Calculated properties

crystal  space group  case  observed  theory  remark  result
silver sesquioxide  Fdd2  Se-for-Ag substitution (Se_Ag), 25% Se  -  DFT-HSE06  -  calculated gap between filled and empty levels 0.000 eV
ordered Ga0.2Al0.8N  Cm  -  -  DD-RSH-CAM  -  calculated widest gap near the Fermi level 5.398 eV; calculated gap between filled and empty levels 5.398 eV
YIrBi(10-10) slab  P-62m  6.6 Å film  -  vdW-DF-cx  doubtful: it includes the strain energy of another functional's geometry  surface energy 1.40 J/m²
CaPtCuGa2  I-4m2  neutral Cu vacancy (V_Cu), 25-atom cell, from the pure elements  -  DFT-HSE06  doubtful: it includes the strain energy of another functional's geometry  formation energy 0.03 eV
SrCuSi3  I4mm  neutral Cu vacancy, 25-atom cell  -  r2SCAN+D3(BJ)-ATM  -  density of states within about 0.4 eV of the Fermi level 0.252 states/eV per atom
Cu2Al2SeTe3  Cm  -  -  DFT-HSE06  -  calculated band gap 1.10 eV
Mn7As2P2  Amm2  -  -  DFT-PBEsol  -  formation energy -0.34 eV per atom
Ti6ZnAs2  P-62m  (10-10) surface, 11.9 Å film  -  r2SCAN+D3(BJ)  -  surface energy 2.46 J/m²
Zr2TiIn  P4/mmm  neutral In vacancy (V_In), 32-atom cell  -  r2SCAN+SOC  -  density of states within about 0.4 eV of the Fermi level 1.107 states/eV per atom
Hf2ZrSe2Te4  P3m1  neutral antisite Se on the Zr sublattice (Se_Zr), 36-atom cell  -  r2SCAN+D3(BJ)  -  density of states within about 0.4 eV of the Fermi level 0.168 states/eV per atom
HfGe(001) slab  Fm-3m  10.7 Å film  -  WC  -  density of states within about 0.2 eV of the Fermi level 0.235 states/eV per atom
InBiTe2  R3m  Hg-for-In substitution (Hg_In), 1 in 7  -  DFT-PBEsol  -  calculated gap between filled and empty levels 0.000 eV
Cs2PaF7(001) slab  C2/c  13.9 Å film  -  PET-MAD-S 1.6 (machine-learned potential)  -  surface energy 0.21 J/m²
CaSbO4(110) slab  P-1  11.4 Å film  -  DFT-PBEsol  -  calculated band gap 2.37 eV
Ti5Ta  P-62m  Mo-for-Ta substitution (Mo_Ta), 1 in 6  -  DFT-PBEsol  -  substitution energy 0.15 eV
SrAg4  I4/mmm  -  -  DFT-PBEsol  -  density of states within about 0.4 eV of the Fermi level 0.360 states/eV per atom
Ga4Al3As7  P1  Pb-for-Al substitution (Pb_Al) (site 2 of 2), 1 in 6  -  DFT-r2SCAN  -  lattice constant a 5.740 Å; lattice constant b 7.021 Å; lattice constant c 9.065 Å; mean distance from the doped site to its 4 nearest neighbours 2.757 Å; change in volume per atom 3.350 %
Re3MoO12  Pmmm  Ta substituting for Re (site 1 of 2), 1 in 6  -  DFT-r2SCAN  -  lattice constant a 3.825 Å; lattice constant b 5.341 Å; lattice constant c 10.69 Å; mean distance from the doped site to its 6 nearest neighbours 1.959 Å; change in volume per atom 1.702 %
La6Sn3O2  I4/mmm  -  -  DFT-r2SCAN  -  density of states within about 0.4 eV of the Fermi level 0.491 states/eV per atom
dimagnesium silicate  P-3m1  Re-for-Mg substitution (Re_Mg) (site 1 of 2), 1 in 8  -  MACE-MPA-0 (machine-learned potential)  -  substitution energy 7.68 eV
Ti6PtAu  Pm-3  Zn substituting for Au, 1 in 4  -  SG4  doubtful: it includes the strain energy of another functional's geometry  substitution energy 1.10 eV
ordered Mg0.5Hg0.5Te  Pmn21  -  -  DFT-r2SCAN  -  formation energy -0.62 eV per atom
Hf2Au3  P4/nmm  -  -  r2SCAN+SOC  doubtful: it includes the strain energy of another functional's geometry  formation energy -0.64 eV per atom
C40 titanium disilicide(0001) slab  -  10.9 Å film  TiSi2 (Fddd): work function = 3.95 eV  DFT-r2SCAN  -  work function 3.72 eV